Computed values

| Compound | Symmetry | Method | r2SCAN square-wire resistivity ρ (w = 8 nm, T = 300 K, any SOC correction included) [uOhm cm] | Electron momentum relaxation time at 300 K (Drude model) [fs] | ρ_ph(77 K) from Ziman's formula (r2SCAN, with any SOC correction) [uOhm cm] | r2SCAN plasma frequency [eV] | r2SCAN phonon-limited temperature coefficient of resistivity α at 300 K with any correction for spin-orbit coupling [% per K] | Resistivity along the most resistive direction divided by that along the least resistive (r²SCAN, any spin-orbit correction included) |
|---|---|---|---|---|---|---|---|---|
| Nb2MoB2 (niobium molybdenum boride) | P4/mbm, no. 127 | r2SCAN meta-GGA | 26.7 | 20.4 | 1.44 | 3.51 | 0.429 | 1.73 |